[MS-PBEl] Cr4Fe2AlGa [Pmmn, no. 59], -3% isotropic strain within the (010) plane: mean density of states in a window of roughly ±0.4 eV centred on EF = 0.682 states/eV per atom
[HSE06] ZrMo3Se8 [R-3m, no. 166]: mean density of states in a window of roughly ±0.4 eV centred on EF = 0.402 states/eV per atom
[PBEsol] La4In5O13 [Pbam, no. 55]: mean density of states in a window of roughly ±0.4 eV centred on EF = 0.106 states/eV per atom, GH = 53.88 GPa, Young's modulus (Voigt–Reuss–Hill average) = 143.7 GPa, VRH Poisson's ratio = 0.333, isotropic aggregate VP = 5.473 km s⁻¹, polycrystalline transverse sound velocity = 2.736 km s⁻¹
[PBEsol] YSc7N8 [R-3m, no. 166]: mean density of states in a window of roughly ±0.4 eV centred on EF = 0.045 states/eV per atom